DFT results

Pmmn Cu3Al(001) on Fm-3m NdS(100) / r2SCAN+rVV10 / W_sep: 1.94 J m⁻² / shortest distance across the interface: 2.40 Å / contact potential difference (CPD): 2.39 eV
P212121 GeF2(011) on P4/nmm ThOSe(001) / r2SCAN+rVV10 / W_sep: 0.38 J m⁻² / shortest distance across the interface: 2.28 Å / interfacial dipole: -0.44 eV
ScSi on top of BeTe(001) / r2SCAN with HSE06 band edges (remark: this method failed a lab check: a barrier's change between two contacts on one III–V crystal; this method failed a lab check: a barrier's change between two nitrides or other such compounds on Si or Ge) / electron Schottky barrier: 1.37 eV / hole Schottky barrier: 1.04 eV
Tb(10-10) grown on BaSrTi2O6(110) [perovskite (100)] / r2SCAN+rVV10 (remark: this method failed a lab check: work of separation) / W_sep: 3.08 J m⁻²
film of Nb6C5(11-1) on tetragonal HfO2(101) / r2SCAN+rVV10 with HSE06 band edges (remark: this method failed a lab check: a barrier's change between two metals on one substrate) / electron Schottky barrier: 1.82 eV / hole Schottky barrier: 4.48 eV
MoO3(100) on top of YOF(0001) / r2SCAN+rVV10 with HSE06 band edges / barrier height for holes going from MoO3 to YOF: -2.01 eV / barrier height for electrons going from YOF to MoO3: -5.47 eV
Rh on top of Ge(001) / r2SCAN meta-GGA / interfacial energy γ: -1.29 J m⁻²
Ni(001) in contact with SiO2(101) (α-cristobalite type) / r2SCAN+rVV10 / interface distance d_int: 2.22 Å
Ca(110) grown on ScAl3N4(010) [wurtzite (11-20)] / r2SCAN+rVV10 (remark: this method failed a lab check: work of separation) / W_sep: 1.49 J m⁻²
a-Al2Si2O7 deposited on Si / r2SCAN meta-GGA (remark: a learned potential made the glass; this method failed its lab check) / mass density of the insulator: 2.375 g/cm³ / optical dielectric constant of the insulator: 2.264
a-SiO2/largely crystalline HfO2 with a layer of (La,Lu)O_x, La:Lu = 50:50, at 3.6×10¹⁴ cations/cm² / r2SCAN meta-GGA (remark: a learned potential made the glass; this method failed its lab check) / threshold voltage shift: -0.319 V / extra thickness: 1.418 Å / energy per cation with respect to the bulk crystalline oxide: -0.241 eV
BiOF(001) grown on TiNiSn(100) / r2SCAN+rVV10 / W_sep: 1.12 J m⁻² / shortest distance across the interface: 1.96 Å / interfacial dipole: -0.01 eV
PrHg(110) grown on BAs(110) / r2SCAN+rVV10 (remark: this method failed a lab check: work of separation) / W_sep: 1.81 J m⁻²
Mo0.5W0.5S2 on PtTe2 / r2SCAN+rVV10 with HSE06 band edges / barrier height for electrons going from PtTe2 to Mo0.5W0.5S2: -0.017 eV
In0.5Al0.125Ga0.375As0.8125P0.1875/Hg0.1875Zn0.4375Cd0.375S0.4375Se0.375Te0.1875 on InP(110) / HSE06 + SOC (remark: this method failed a lab check: barrier for electrons) / barrier height for electrons going from In0.5Al0.125Ga0.375As0.8125P0.1875 to Hg0.1875Zn0.4375Cd0.375S0.4375Se0.375Te0.1875: -0.045 eV
I4/mmm MoSi2(001) on Pm-3m LaPb3(100) / r2SCAN+rVV10 / W_sep: 2.26 J m⁻² / shortest distance across the interface: 2.80 Å / contact potential difference (CPD): 1.35 eV
Hf4CuSi4 on top of O-terminated diamond(110) / r2SCAN with HSE06 band edges (remark: this method failed its lab check) / electron Schottky barrier: 2.57 eV / hole Schottky barrier: 2.73 eV
In(101) in contact with Fe2P-structured Pd2Si(11−21) / r2SCAN+rVV10 (remark: this method failed its lab check) / W_sep: 1.94 J m⁻² / metal–substrate work of adhesion W_a (not exceeding 2σ_metal): 1.03 J m⁻² / wetting angle: 0 deg
Si0.46875Ge0.53125/Ge, strained to Ge (110) / HSE06 + SOC / barrier height for electrons going from Si0.46875Ge0.53125 to Ge: 0.116 eV / barrier height for holes going from Si0.46875Ge0.53125 to Ge: -0.298 eV / theoretical bandgap of Si0.46875Ge0.53125: 0.897 eV / theoretical bandgap of Ge: 0.716 eV
CoSi on top of Si(110) / r2SCAN with HSE06 band edges / electron Schottky barrier: 0.59 eV / hole Schottky barrier: 0.52 eV [lab value: CoSi on Si: Schottky barrier for electrons 0.68 eV, Schottky barrier for holes 0.38 eV (p-type)]
SnY/a-ZrO2 stack / r2SCAN meta-GGA (remark: a learned potential made the glass; this method failed a lab check: effective work function on HfO₂) / effective work function (EWF): 3.602 eV
crystalline Zr3TaN4/a-HfO2 stack, with 7 O/nm² at the interface / r2SCAN with HSE06 band edges (remark: a learned potential made the glass; doubtful) / hole Schottky barrier: 3.677 eV
CdSe/InP0.6875Sb0.3125, strained to InAs0.9375Sb0.0625 (110) / HSE06 + SOC / barrier height for holes going from CdSe to InP0.6875Sb0.3125: -0.957 eV / theoretical bandgap of CdSe: 1.388 eV
Lu2O3(110) grown on RuAl(110) / r2SCAN+rVV10 (remark: an idealized interface; this method failed its lab check) / clamped-ion interfacial 1/C: 0.0 m²/F / ΔEOT in the optical (ion-clamped) limit: 0.0 Å
I4/mmm SnF4(001) on F-43m ZnSe(100) / r2SCAN+rVV10 with HSE06 band edges / barrier height for holes going from SnF4 to ZnSe: -5.57 eV / barrier height for electrons going from ZnSe to SnF4: -2.36 eV
film of Co2FeAl(100) on CaS(100) / r2SCAN+rVV10 with HSE06 band edges (remark: this method failed a lab check: a barrier's change between two metals on one substrate) / electron Schottky barrier: 0.63 eV / hole Schottky barrier: 2.77 eV
GeS/InSe heterobilayer / r2SCAN+rVV10 with HSE06 band edges / barrier height for electrons going from InSe to GeS: 0.959 eV
Ag(001) in contact with C40-structured VSi2(11−21) / r2SCAN+rVV10 / W_sep: 1.98 J m⁻² / metal–substrate work of adhesion W_a (not exceeding 2σ_metal): 1.98 J m⁻² / wetting angle: 58 deg / interface distance d_int: 2.07 Å
LaS on top of SiGe(001) / r2SCAN meta-GGA / interfacial energy γ: 0.50 J m⁻²
MoSi2 on Si(111), with segregated Ti / r2SCAN meta-GGA / interfacial energy γ: 1.28 J m⁻²
V2C on top of β-Ga2O3(100) / r2SCAN with HSE06 band edges (remark: this method failed its lab check) / electron Schottky barrier: 0.69 eV / hole Schottky barrier: 3.50 eV
InN(10-10) on top of cubic C(100), coincidence cell 3 / r2SCAN+rVV10 with HSE06 band edges (remark: this method missed its lab check) / barrier height for holes going from InN to C: -0.26 eV / barrier height for electrons going from C to InN: -4.88 eV